Computed values

formula, case, functional, remark, result
interstitial F in the Pt(111) subsurface, "weakest-bound of 2 F_ads per cell (4.2 nm⁻²) taken to its lowest-energy F_sub site ≤ 2.15 Å deep, the rest remaining F_ads", rev-vdW-DF2, "metastable, as a structure with a displaced host atom lies lower", F height above the topmost atoms of the clean surface -0.90 Å; nearest-neighbor F–Pt distance 1.97 Å; distance from F to its nearest F neighbor in the adlayer 3.87 Å; atoms-in-molecules (AIM) charge of fluorine -0.61 e
subsurface F_i in RuAl(100) (Al termination), "9.8 F/nm² adlayer (7 per cell), weakest-bound atom placed in its most stable position 2.15 to 4.3 Å beneath the surface, all others adsorbed", rev-vdW-DF2, -, F height above the topmost atoms of the clean surface -2.16 Å; nearest-neighbor F–Al distance 1.87 Å; nearest-neighbor F–Ru distance 2.09 Å; distance from F to its nearest F neighbor in the adlayer 3.71 Å; atoms-in-molecules (AIM) charge of fluorine -0.94 e
atomic F on the Mo/Si-terminated tetragonal MoSi2(110) surface, "1.9 F/nm², most stable site", rev-vdW-DF2, -, F height above the topmost atoms of the clean surface 2.02 Å; nearest-neighbor F–Mo distance 1.95 Å; atoms-in-molecules (AIM) charge of fluorine -0.65 e
the transition state for diffusion of F into the Si/Ti-terminated Ti5Si3(0001) surface, "the most weakly bound atom of an adsorbed layer of 4.2 F atoms/nm² (2 per cell), with the others left on the surface, between its most stable site on the surface and that up to 2.15 Å deep", rev-vdW-DF2, the saddle leads to a state with another adatom moved, F height above the topmost atoms of the clean surface -0.45 Å; nearest-neighbor F–Ti distance 2.03 Å; distance from F to its nearest F neighbor in the adlayer 3.23 Å; atoms-in-molecules (AIM) charge of fluorine -0.85 e
atomic fluorine occupying a subsurface interstice of cobalt/silicon-terminated CoSi2(110), "weakest-bound of 4 F_ads per cell (4.9 nm⁻²) taken to its lowest-energy F_sub site ≤ 2.15 Å deep, the rest remaining F_ads", rev-vdW-DF2, "metastable, as a structure with a displaced host atom lies over 1 eV lower", F height above the topmost atoms of the clean surface -1.83 Å; nearest-neighbor F–Si distance 1.82 Å; nearest-neighbor F–Co distance 1.94 Å; distance from F to its nearest F neighbor in the adlayer 4.06 Å; atoms-in-molecules (AIM) charge of fluorine -0.95 e
atomic F on the Al-terminated γ-TiAl(110) surface, "indices of the four-atom cell, the most weakly bound atom of an adsorbed layer of 10.2 F atoms/nm² (7 per cell), with the others left on the surface, most stable site", rev-vdW-DF2, -, F height above the topmost atoms of the clean surface 1.61 Å; nearest-neighbor F–Al distance 1.82 Å; distance from F to its nearest F neighbor in the adlayer 2.75 Å; atoms-in-molecules (AIM) charge of fluorine -0.94 e
subsurface interstitial F under the Cu(111) surface, "the most weakly bound atom of an adsorbed layer of 5.9 F atoms/nm² (3 per cell), with the others left on the surface, most stable site 2.15 to 4.3 Å deep", rev-vdW-DF2, "a host atom moved far off its site; metastable, as a structure with a displaced host atom lies lower", F height above the topmost atoms of the clean surface -2.29 Å; nearest-neighbor F–Cu distance 2.00 Å; distance from F to its nearest F neighbor in the adlayer 4.05 Å; atoms-in-molecules (AIM) charge of fluorine -0.74 e